Computed values

When BaMg2Mo3O12 (R-3c) is calculated with r²SCAN+U, the signed distance to the hull of all other phases (positive above) is 31 meV atom⁻¹.
We ran G0W0 from r²SCAN on ScSO<sub>4</sub>Br (C2/c) and found that its computed difference between the direct and fundamental G0W0 band gaps without excitonic effects is 0.00 eV.
We ran optB86b-vdW on thallium bismuth sulfide (R-3m) and found that its enthalpy of formation is -0.47 eV/atom.
We ran r2SCAN on Ni3Se4O10Cl2 (C2/m) and found that its volume per atom is 14.5 Å³ per atom.